First-principles data

[PBEsol on HSE06 geometries] α-aluminium oxide, H-H pair (H_i–H_i), charge -1, spin 1/2, about C1 symmetry, nucleus: H with 2 Al at 1.65 Å, part of the defect, 5.11 Å from the atom with the most spin (remark: this charge is never the stable one): isotropic hyperfine constant a of the ¹H nucleus = 0.51 MHz, ¹H dipolar hyperfine coupling T (A∥ = a_iso + 2T) = 0.56 MHz, ∫(ρ↑ − ρ↓) dV over the atom's Voronoi cell = 0.000 electrons
[r2SCAN+rVV10] 5-atom Co cluster on CH3-terminated Si(111), with one CH3 per top-layer Si atom, lowest-energy structure found, unreacted with the surface (remark: this method missed its lab check; an atom lies within the surface; may include a change of the surface itself; includes the cost of raising sunken adatoms to the surface; rests on an intact structure that is metastable against reacting with the surface): per-atom dissociation energy of the supported cluster into isolated adatoms = -0.30 eV, adatom detachment energy (one atom, final state an isolated adatom) = -1.15 eV